Simulation summary

RbLiZnS2 (C2/c) by BEEF-vdW → formation energy per atom -1.18 eV per atom
SrNiZnGa (R3m) by WC (remark: doubtful: it includes the strain energy of another functional's geometry) → formation energy per atom -0.33 eV per atom
MgNbCu4 (F-43m) by vdW-DF-cx → formation energy per atom 0.09 eV per atom
TiNb2VN4 (Pmm2) by DFT-r2SCAN → formation energy per atom -1.40 eV per atom
Ba2OS (R-3m) by LAK → formation energy per atom -2.55 eV per atom
WSn (P6/mmm) by TPSS → formation energy per atom 0.37 eV per atom
AgNi5 (Pmmm) by DFT-r2SCAN → formation energy per atom 0.16 eV per atom
TiCr3 (Immm) by DFT-r2SCAN → formation energy per atom 0.23 eV per atom
YInOSe2 (P4/nmm) by MACE-MPA-0 (machine-learned potential) → formation energy per atom -1.82 eV per atom
RbGaTe2 (I4/mcm) by rVV10 → formation energy per atom -0.70 eV per atom
PdInSb (Fmmm) by MACE-MPA-0 (machine-learned potential) → formation energy per atom -0.30 eV per atom
TlGa3O4Cl4 (Fmm2) by rVV10 → formation energy per atom -1.40 eV per atom
SrCd2SnSi (I4mm) by SCAN+rVV10 → formation energy per atom -0.30 eV per atom
Ga2TiO5 (Cmcm) by DFT-HSE06 (remark: doubtful: it includes the strain energy of another functional's geometry) → formation energy per atom -2.39 eV per atom
NbOBr2I (C2/m) by rVV10 → formation energy per atom -1.60 eV per atom
ordered Tl2Sb0.5As0.5Bi (I-4) by DFT-PBEsol → formation energy per atom 0.21 eV per atom